DFT results

Compound & Symmetry & System & Theory & Remark & ΔE$_{sub}$ [eV] \\
\hline
Hf4GaSnN2 & P-6m2 & Nb substituting for Hf (site 2 of 2), 1 in 16 & rev-vdW-DF2 & doubtful: it includes the strain energy of another functional's geometry & 0.96 \\
orthorhombic PbZrO$_{3}$ & - & point defect S$_{O}$ (site 5 of 5), substituted fraction x = 1/24 & MACE-MPA-0 (machine-learned potential) & - & 2.82 \\
W$_{3}$O$_{8}$ & P2/c, monoclinic & point defect Mo$_{W}$ (site 1 of 2), substituted fraction x = 1/12 & r²SCAN & doubtful: the cells may be in different spin or electronic states, so their differences needn't come from the stated change & -1.02 \\
Zn$_{2}$VO$_{4}$ & Imma, orthorhombic & point defect In$_{Zn}$ (6-fold site), substituted fraction x = 1/8 & HSE & - & 0.71 \\
ZnGeO$_{3}$ & Pnma, orthorhombic & point defect Pt$_{Zn}$, substituted fraction x = 1/8 & GGA-PBEsol & - & 4.81 \\
V$_{7}$Pt & Im$\bar{3}$m, cubic & point defect Ni$_{Pt}$, substituted fraction x = 1/4 & MS-PBEl & doubtful: it includes the strain energy of another functional's geometry & 1.76 \\
In$_{4}$GaAl$_{3}$Sb$_{8}$ & R3m, rhombohedral & point defect Pb$_{In}$ (site 1 of 2), substituted fraction x = 1/8 & GAM & doubtful: it includes the strain energy of another functional's geometry & 0.72 \\
As$_{4}$Se$_{3}$ & R$\bar{3}$m, rhombohedral & point defect Si$_{As}$ (3-fold site), substituted fraction x = 1/28 & LDA & doubtful: it includes the strain energy of another functional's geometry & 0.53 \\